hexagonal Ta6Sn2As (P-62m) by PET-MAD-S 1.6 (machine-learned potential) → K0 159 GPa
orthorhombic Ti5Pb (Cmmm) by MACE-MPA-0 (machine-learned potential) (remark: doubtful: it relaxed to a cell whose proportions differ from the given one's by over 8%) → K0 110 GPa
MgCdHg2S4 (R3m) by PBEsol → K0 60 GPa
monoclinic Ag2Sb2MnSe6 (C2/m), fixed Ag2Sb2MnS6 cell by r2SCAN → K0 92 GPa
tetragonal CoPt5 (P4/mmm) by EAM (force field) → K0 269 GPa
monoclinic SnSO3 (P21/m) by SevenNet-0 (machine-learned potential) (remark: doubtful: the cell is unstable against strain in DFT) → K0 16 GPa
YGa2AlN4 (I-4) by r2SCAN → K0 170 GPa
monoclinic Sr2YInTe4 (P2/m) by r2SCAN → K0 36 GPa
HgIn2PbI3Cl (P-1), P1 order with 47% unlike pairs by MACE-MPA-0 (machine-learned potential) → K0 9 GPa
tetragonal TiMnPd6 (P4/mmm), P = 10 GPa by SevenNet-l3i5 (machine-learned potential) → K0 218 GPa
CuNi (Pmma), on the lattice of CuPt by EAM (force field) → K0 89 GPa
trigonal FeGe2C6P6 (P-3), fixed FePb2C6P6 cell by rVV10 → K0 8 GPa